Compound	System	Theory	Remark	E<sub>seg</sub> at the most favorable segregation site, relative to a substitutional site in bulk Cu (negative if bound) [eV]
Mo segregated at the Σ3 (112)[1-10] symmetric tilt grain boundary in fcc Cu	area per solute atom of 0.63 nm²	GGA-PBEsol	the same calculation in r2SCAN missed its lab check	-0.22